* Ag [Fm-3m], -3% uniaxial strain along [110]: GGA-PBE density of states within about 0.2 eV of the Fermi energy 0.260 states/eV per atom, mean carrier speed at the Fermi energy 14.23 10⁵ m/s
* NbAlAs2Cl2 [P2/m]: LDA (remark: doubtful) density of states within about 0.2 eV of the Fermi energy 0.477 states/eV per atom
* Nb2Se3Te [P3m1]: r²SCAN+rVV10 density of states within about 0.2 eV of the Fermi energy 0.924 states/eV per atom
* Sn3Ge5C2 [Imm2], +3% isotropic strain within the (001) plane: revTPSS (remark: doubtful: the k-mesh, or the interpolation on it, may be too coarse) density of states within about 0.2 eV of the Fermi energy 0.198 states/eV per atom
* ScB3N4 [P-6m2]: PBE+D3(BJ) density of states within about 0.2 eV of the Fermi energy 0.269 states/eV per atom
* ReMoS2Se2, sheet, +1% biaxial strain in its plane: GGA-PBE density of states within about 0.2 eV of the Fermi energy 0.556 states/eV per atom, strain energy 1.604 meV/atom, avg. in-plane σ_2D (tension > 0) 0.914 N/m
* CuAu2Co [C2/m], +2% isotropic strain within the (100) plane: LDA density of states within about 0.2 eV of the Fermi energy 1.139 states/eV per atom, mean carrier speed at the Fermi energy 2.455 10⁵ m/s, spin polarization near the Fermi level -74.29 %, largest atomic spin magnetic moment 1.633 Bohr magnetons
* Si2GeSn [R3m], -1.5% isotropic strain within the (10-10) plane: LDA density of states within about 0.2 eV of the Fermi energy 0.058 states/eV per atom
* Ni2PtFe [R-3m]: GGA-PBEsol density of states within about 0.2 eV of the Fermi energy 1.048 states/eV per atom, mean carrier speed at the Fermi energy 3.248 10⁵ m/s, spin polarization near the Fermi level -63.31 %, largest atomic spin magnetic moment 2.666 Bohr magnetons
* CdIn2SnO6 [P-6m2]: LDA+U density of states within about 0.2 eV of the Fermi energy 0.096 states/eV per atom
* PtCoNiAl [P4mm]: GGA-PBE density of states within about 0.2 eV of the Fermi energy 1.048 states/eV per atom, mean carrier speed at the Fermi energy 2.250 10⁵ m/s, spin polarization near the Fermi level -46.06 %, largest atomic spin magnetic moment 1.276 Bohr magnetons, orientationally averaged unscreened plasma frequency 4.378 eV, intraband plasma energy for polarisation parallel to the basal plane 4.435 eV
* AgCoRhNb [Pmmm], +2% isotropic strain within the (001) plane: r²SCAN density of states within about 0.2 eV of the Fermi energy 0.265 states/eV per atom, mean carrier speed at the Fermi energy 3.847 10⁵ m/s, strain energy 10.93 meV/atom, avg. in-plane stress (+ = tension) 6.024 GPa